{"formula": "the second intermediate in the aqueous cleavage of the Ge-O bond of Ge(OH)F2-OSiH3 (a cluster model of SiGe's oxide) by HF", "case": "3 further explicit waters, etchant at 1 mol/L, associative path; at this point: adduct", "xc": "ωB97M-V/SMD//B3LYP-D4", "bond order (Wiberg) of the Ge–O linkage to the departing fragment": 0.64, "IAO atomic charge at the Ge centre [e]": 1.83, "IAO atomic charge on the departing O atom [e]": -1.00}
{"formula": "first transition state in the aqueous cleavage of the Ge-O bond of GeH3-OH by OH⁻", "case": "3 further explicit waters, etchant at 1 mol/L, associative path; at this point: Ge-O forms and H transfer", "xc": "ωB97M-V/SMD//B3LYP-D4", "bond order (Wiberg) of the Ge–O linkage to the departing fragment": 0.63, "IAO atomic charge at the Ge centre [e]": 0.80, "IAO atomic charge on the departing O atom [e]": -0.94, "forming-bond Ge–O Wiberg index": 0.18}
{"formula": "the second transition state in the aqueous cleavage of the Ge-O bond of Ge(OH)3-OGe(OH)3 (a cluster model of GeO2) by HF", "case": "4 further explicit waters, etchant at 1 mol/L, associative path; at this point: Ge-O breaks and H transfer", "xc": "ωB97M-V/SMD//B3LYP-D4", "bond order (Wiberg) of the Ge–O linkage to the departing fragment": 0.39, "IAO atomic charge at the Ge centre [e]": 1.76, "IAO atomic charge on the departing O atom [e]": -0.88}
{"formula": "the first transition state in the aqueous cleavage of the Ge-O bond of Ge(OH)3-OGe(OH)3 (a cluster model of GeO2) by HF", "case": "no further explicit waters, etchant at 1 mol/L, associative path; at this point: Ge-F forms and H transfer", "xc": "ωB97M-V/SMD//B3LYP-D4", "bond order (Wiberg) of the Ge–O linkage to the departing fragment": 0.85, "IAO atomic charge at the Ge centre [e]": 1.81, "IAO atomic charge on the departing O atom [e]": -0.92, "forming-bond Ge–F Wiberg index": 0.09}
{"formula": "second TS of hydrolytic Ge–O bond scission by H2O in aqueous Ge(OH)3-OGe(OH)3 (a molecular model of GeO2)", "case": "2 further explicit waters, in pure water, associative path; at this point: 2 H transfers", "xc": "ωB97M-V/SMD//B3LYP-D4", "bond order (Wiberg) of the Ge–O linkage to the departing fragment": 0.66, "IAO atomic charge at the Ge centre [e]": 1.72, "IAO atomic charge on the departing O atom [e]": -0.95}